Within HSEsol, FeLa₂O₆Rh (space group R3̄) is found to have a calculated band gap of 2.34 eV.
Hg₂U (space group P6/mmm) was studied in LDA, where its calculated band gap equals 0.00 eV.
Al₂C₂CrZr₃ (space group P3m1) was studied in HSEsol, where its calculated band gap equals 0.00 eV.
Fe6Co (space group R-3m) (at 3 GPa) was studied in rVV10, where its calculated band gap equals 0.00 eV.